DFT results

r2SCAN run on Al₂HfZn₃ [P4/mmm] finished: formation energy = -0.06 eV/atom
AM05+SOC run on YZrInGa [P4mm] (remark: doubtful: it includes the strain energy of another functional's geometry) finished: formation energy = -0.49 eV/atom
r2SCAN run on MgPb₇SSe₇ [P3m1] finished: formation energy = -0.64 eV/atom
r2SCAN run on RuSi₂Zr₂ [Immm] finished: formation energy = -0.96 eV/atom
LDA run on As₃Cu₄Mg₄P [I4mm] (remark: doubtful: it includes the strain energy of another functional's geometry) finished: formation energy = -0.40 eV/atom
optB88-vdW run on Pb₆PdPtSr₂ [Amm2] (remark: doubtful: it includes the strain energy of another functional's geometry) finished: formation energy = -0.32 eV/atom
PBEsol run on KSbZn [F-43m] finished: formation energy = -0.12 eV/atom
LDA run on Au2Sb [Fm-3m] finished: formation energy = 0.08 eV/atom
r2SCAN run on CaMgSi (calcium magnesium silicide) [F-43m] finished: formation energy = -0.41 eV/atom
optB86b-vdW run on A15 Mo₃Pt [Pm-3n] finished: formation energy = -0.11 eV/atom
PET-OMat-S (machine-learned potential) run on GaInNa₂Te₄ [I-42m] finished: formation energy = -0.56 eV/atom
vdW-DF2 run on Ba₂Mg₂OP₂ [I4/mmm] finished: formation energy = -1.62 eV/atom
PBEsol run on Hf4SnPN2 [P-6m2] finished: formation energy = -1.35 eV/atom
SCAN+rVV10 run on BaO₆S₂ [R3] finished: formation energy = -1.99 eV/atom
HSE06 run on BiLaO₆Sr₂ [R-3] finished: formation energy = -2.38 eV/atom
optB86b-vdW run on AlIn₄PSb₄ [R3m] (remark: doubtful: it includes the strain energy of another functional's geometry) finished: formation energy = -0.07 eV/atom
MACE-MPA-0 (machine-learned potential) run on RbK3AuICl2 [Pm] finished: formation energy = -1.49 eV/atom
HSE06 run on BaMgO₆SrTe [Cm] (remark: doubtful) finished: formation energy = -2.40 eV/atom
r2SCAN+rVV10 run on CdCl₂O₂Sn₂ [C2/m] finished: formation energy = -1.39 eV/atom
revTPSS run on Co₂GaGe [Fm-3m] finished: formation energy = -0.30 eV/atom
PBEsol run on Cd₂O₃Sr [Immm] finished: formation energy = -1.59 eV/atom
r2SCAN+rVV10 run on La2YNi2 [Cmmm] finished: formation energy = -0.20 eV/atom
BEEF-vdW run on Ge₂IrSr [R-3m] finished: formation energy = -0.50 eV/atom
r2SCAN run on ZnIn6SnN8 [P-42m] finished: formation energy = -0.05 eV/atom
HSE06 run on Ge₄S₇Te [R3m] finished: formation energy = -0.13 eV/atom
PBEsol run on AuGaTe2 [I-42d] finished: formation energy = -0.20 eV/atom
optB88-vdW run on Cd₃Se₂Sn₂Te₃ [R3m] (remark: doubtful: it includes the strain energy of another functional's geometry) finished: formation energy = -0.36 eV/atom
PBEsol run on Pd₃Si₂Zr [P6/mmm] finished: formation energy = -0.62 eV/atom
PET-OMAD-S (machine-learned potential) run on Na4KH5 [R-3m] finished: formation energy = -0.19 eV/atom
RPA@r2SCAN run on AsCdGaSe [R3m] finished: formation energy = -0.55 eV/atom
SOGGA run on AlAsGa₂N₂ [P3m1] finished: formation energy = -0.43 eV/atom
BEEF-vdW run on CaGa₃Mg [I-4m2] finished: formation energy = -0.36 eV/atom